DFT results

We ran HSE06 on r2SCAN geometries on a Ga atom (bonded to 5 O at 1.87 to 2.10 Å) in amorphous phase of InGaZnO4 (270 K/ps quench) (quenched, defect-free, sample ID 7) (remark: such values missed their lab check; a learned potential made the glass) and found that its ⁷¹Ga quadrupole coupling constant (C_Q) is -13.1 MHz.